{"formula": "orthorhombic TiSi₂O₆", "sg": "No. 21", "case": "C222 atomic arrangement with 33% mixed pairs", "xc": "DFT-LDA", "energy relative to the C222 ordering with 67% unlike pairs [meV/atom]": 10.79}